Simulation summary

tetragonal La$_3$Ti$_2$N$_6$ (I4/mmm) | r2SCAN meta-GGA | calculated band-gap energy: 0.0 eV
KLaTe4 (P4/nbm) | HSE06 hybrid DFT | calculated band-gap energy: 1.0 eV
tetragonal SrPd$_2$F$_{11}$ (I4/mcm) | r2SCAN meta-GGA | calculated band-gap energy: 0.0 eV
FeRh2Se4 (C2/m) | HSE06 hybrid DFT | calculated band-gap energy: 0.6 eV
orthorhombic Sr$_3$Pd$_2$Zn$_3$ (Cmcm) | r2SCAN meta-GGA | calculated band-gap energy: 0.0 eV
monoclinic Ba$_2$Sn$_3$S$_8$ (C2/m) | r²SCAN+rVV10 | calculated band-gap energy: 1.4 eV
monoclinic Sc$_3$Co$_2$Sn$_4$ (C2/m) | r2SCAN meta-GGA | calculated band-gap energy: 0.0 eV
trigonal LiGeSbTe$_3$ (P3m1) | HSE06 hybrid DFT | calculated band-gap energy: 1.1 eV
monoclinic Ca$_2$CoO$_4$ (P2$_1$/c) | HSE06 hybrid DFT | calculated band-gap energy: 3.0 eV
orthorhombic CaV$_2$O$_5$ (Cmcm) | HSE06 hybrid DFT | calculated band-gap energy: 3.6 eV
monoclinic Y$_4$N$_2$Se$_2$S (C2/m) | r2SCAN meta-GGA | calculated band-gap energy: 1.8 eV
cubic Ra$_2$NpAmO$_6$ (Fm$\bar{3}$m) | HSE06 hybrid DFT | calculated band-gap energy: 2.5 eV
orthorhombic C$_6$HN$_2$OS$_4$ (Fdd2) | HSE06 hybrid DFT | calculated band-gap energy: 0.0 eV
orthorhombic Sc$_2$GaGe$_2$ (Immm) | r2SCAN meta-GGA | calculated band-gap energy: 0.0 eV
hexagonal Mn$_3$CrO$_8$ (P6$_3$mc) | HSE06 hybrid DFT | calculated band-gap energy: 2.0 eV
Rb2Mg2O3 (P21/c) | HSE06 hybrid DFT | calculated band-gap energy: 4.5 eV
monoclinic Na$_5$Nb$_2$F$_{13}$ (C2/m) | r2SCAN meta-GGA | calculated band-gap energy: 0.6 eV
rhombohedral Ge$_3$As$_2$Te$_6$ (R$\bar{3}$m) | GW (G0W0@HSE06) | calculated band-gap energy: 0.4 eV
monoclinic BaUMoO$_6$ (C2/c) | HSE06 hybrid DFT | calculated band-gap energy: 1.8 eV
monoclinic SrBO$_2$(OH) (P2$_1$/c) | HSE06 hybrid DFT | calculated band-gap energy: 6.2 eV
monoclinic C$_4$H$_{13}$Cl$_2$N$_5$O$_2$ (C2/c) | HSE06 hybrid DFT | calculated band-gap energy: 4.8 eV
Cs2CaU2O7 (I4/mmm) | HSE06 hybrid DFT | calculated band-gap energy: 3.8 eV
orthorhombic Ba$_2$HOBr (Cmme) | HSE06 hybrid DFT | calculated band-gap energy: 4.5 eV
rhombohedral Cs$_2$Pt(IO$_3$)$_6$ (R$\bar{3}$) | r2SCAN meta-GGA | calculated band-gap energy: 2.9 eV
orthorhombic bismuth scandium oxide (Pnma) | r2SCAN meta-GGA | calculated band-gap energy: 3.2 eV
tetragonal AgCuAl$_2$Te$_4$ (I$\bar{4}$) | HSE06 hybrid DFT | calculated band-gap energy: 2.1 eV
CsUF6 (R-3) | HSE06 hybrid DFT | calculated band-gap energy: 4.3 eV
rhombohedral Rb$_3$Ce$_3$TiS$_8$ (R$\bar{3}$m) | r²SCAN+rVV10 | calculated band-gap energy: 0.0 eV
La4RuSeS2 (P2/m) | HSE06 hybrid DFT | calculated band-gap energy: 0.0 eV
NiCo3Se8 (C2/m) | r²SCAN+rVV10 | calculated band-gap energy: 0.0 eV
BaPtSn (C2/m) | HSE06 hybrid DFT | calculated band-gap energy: 0.0 eV
rhombohedral Ba$_2$CuO$_2$Cl (R$\bar{3}$m) | HSE06 hybrid DFT | calculated band-gap energy: 3.9 eV